Simulation summary

formula, space group, case, functional, remark, result
gas-phase dissociative ionization e⁻ + TiF4(py) → TiF3(py) + F⁺ + 2 e⁻, -, py: pyridine, ωB97M-V//ωB97X-D3(BJ), not checked against measurements, minimum energy thermochemically required for the reaction at 0 K 22.64 eV
Mg (single atom) / free-standing pristine 1L 1H-MoSe2, -, -, rev-vdW-DF2 on r2SCAN+rVV10 geometries, not checked against measurements; the saddle is unconfirmed; assumes that the spin changes freely, "ΔE‡ for passage through the sheet, relative to the landing site 3.63 eV"
AlRu, Pm-3m, "free-standing wire, 0.57 nm across and running along [111],, 10-atom Al5Ru5 repeat unit", r²SCAN, "magnetic here, unlike the bulk, perhaps spuriously", "mean change in bond length after relaxation, relative to the as-cut structure -1.1 %; max. NW cross-sectional width (nucleus to nucleus) 4.6 angstrom"
dissociation of adsorbed CH3CH2CHC into adsorbed CH3CHCHC and adsorbed H on the Si-terminated (021) surface of C49-TiSi2 (indexed with a < c < b), -, -, RPBE//rev-vdW-DF2, -, Ea from the adsorbed reactant 0.94 eV
AlBrCl3 adsorbed on the (110) facet of Al3Ti with Al as the terminating layer, -, -, rev-vdW-DF2, "some starts fell apart, so it may be short-lived", net atoms-in-molecules (AIM) charge of the adsorbate -0.91 e; change in work function due to adsorption of one adsorbate per 1.4 nm² 0.80 eV; highest harmonic vibrational frequency of the adsorbate 548 1/cm
"wurtzite GaN with Sc on 33.3% of the cation sites, with the dopants filling whole columns along c", -, "stress-free, Ga32Sc16N48 cell", HSE, not checked against measurements, vL along c at constant D 7.37 km/s
H2S adsorbed at the bare (1-102) face of α-Al2O3, -, "coverage 0.82 per nm², reacted: split into SH (on Al) and H (on O), 1 S-H bond opened", r2SCAN+rVV10, not checked against measurements; other products may be lower, E_ads for reactive adsorption from the gas phase (negative if exothermic) -1.40 eV
AlMe2Cl adsorbed on bare GaAs(110), -, "coverage 0.74 per nm², intact", rev-vdW-DF2//r2SCAN+rVV10, the same calculation in r2SCAN+rVV10 missed its lab check, adsorption energy referenced to half a gas-phase [AlMe2Cl]2 molecule -0.71 eV
the gas-phase dissociative electron attachment e⁻ + CF3C≡CF → C3F3⁻ + F, -, parent molecule: tetrafluoropropyne, CCSD(T)//ωB97X-D3(BJ), not checked against measurements, minimum energy thermochemically required for the reaction at 0 K 2.88 eV
diamond (C), -, "nickel interstitial (Ni_i), under the most favourable growth conditions for the dopant, Δμ_Ni = 0 eV relative to the elemental phase", r2SCAN with HSE06 band edges, a lower state may be missing; an unsure finite-size correction; not checked against measurements, formation energy in the +2 charge state with the Fermi level at the valence band maximum 13.73 eV
Si3Ge (P-4m2) with Ga on 2.08% of the Ge sites (2.5×10²⁰ cm⁻³), -, "ordered alloy, periodic array of neutral dopants, at the undoped r2SCAN lattice, no spin-orbit coupling", LAK on r2SCAN geometries, not checked against measurements, valence band maximum relative to the Fermi level in the undoped crystal with the same hole density and a uniform neutralising background 0.143 eV
silicon (100) surface in the 2×1 reconstruction with one chlorine atom at each end of every dimer, -, "etch step (*Si)2(*SiCl)SiCl + HCl(g) → (*Si)(*SiCl)SiCl2 + *SiH (HCl breaking the Si-Si back bond; biaxially strained by -2%), in-plane cell area of 1.14 nm²", r2SCAN+rVV10, -, change in outward dipole moment per cell from the initial surface to the transition state -0.05 e Å; Hirshfeld (stockholder) charge of the reacting chlorine atom in the activated complex -0.12 e; Hirshfeld (stockholder) charge of the reacting hydrogen atom in the activated complex -0.03 e; change in surface-normal dipole per cell with products adsorbed vs. the pre-reaction surface (outward positive) 0.00 e Å
amorphous-phase InGaZnO4, -, "Ga atom (bonded to 5 O; 3.94 Å from the defect) at an O vacancy holding one H (charge +1; as H on metal; the missing O was bonded to 1 Ga and 2 Zn; nearest metals Zn at 1.8 Å, Zn at 2.6 Å, Ga at 3.5 Å, Zn at 3.6 Å and Zn at 3.6 Å)", r²SCAN, "not checked against measurements; a learned potential made the glass; includes a lasting rearrangement of the glass; without the cell's charged background, about 0.2 eV higher per unit of positive charge; with the core hole its sign may differ", "ΔEB(Ga 1s, initial state) with respect to the pristine-film Ga average 0.03 eV; Ga 1s binding energy shift in the initial-state approximation, relative to the same atom without the defect -0.09 eV"
SiClI3 adsorbed on the (10-12) facet of NbSi2 with Si as the terminating layer, -, -, optB88-vdW//rev-vdW-DF2, the same calculation in rev-vdW-DF2 missed its lab check on binding energies, Gibbs adsorption energy within the harmonic approximation at 200 °C and 10 Pa 0.45 eV; Gibbs adsorption energy within the harmonic approximation at 300 °C and 10 Pa 0.72 eV; Gibbs adsorption energy within the harmonic approximation at 400 °C and 10 Pa 0.98 eV
Au, Fm-3m, Fe on Au's site, RPBE, the same calculation in PBEsol missed its lab check, "relaxation volume -4.1 Å3; dE_f/dε for biaxial strain in the (111) plane, tension positive 18 meV/%; strain derivative of the defect formation energy under uniaxial tension along [100] 2 meV/%"
[WOF5(OH)]²⁻(aq), -, "pentagonal bipyramid, 2S+1 = 1", B3LYP-D4/C-PCM with 12 explicit outer waters, -, "mean distance from tungsten to the coordinated fluorine atoms 1.986 angstrom; average tungsten–oxo bond length 1.742 angstrom; mean W–O(hydroxo) distance 1.998 angstrom; no. of H-bonds donated to outer H₂O 1; hydrogen-bond number NHB (donor: outer waters, acceptor: solute) 8"